The reaction W(CO)6 → W(CO)5* + CO on a-SiO2 (4.1 OH/nm²) (1.45 nm² of surface per supercell) was studied in r2SCAN+rVV10 (remark: one patch of a glass that a learned potential made; the slab has a lower form), where its length of the W-O bond created by the reaction, measured in the product equals 2.41 Å. Within r2SCAN with semicore states, a Zn atom (bonded to 4 O at 1.94 to 1.99 Å) in amorphous InGaZnO4 (defect-free, quenched sample 7) (remark: such values missed their lab check; a learned potential made the glass) is found to have an electric quadrupole interaction constant C_Q(⁶⁷Zn) of 17.5 MHz.